Task: estimate the r2SCAN meta-GGA result for the (100) facet of Mg-Pt compound Mg3Pt7 (C2/m, monoclinic) (6.9 Å film).
Answer: average distance from each atom to its closest neighbor 2.661 Å, film thickness (nucleus to nucleus) 5.465 Å and shortest interatomic distance d_min 2.590 Å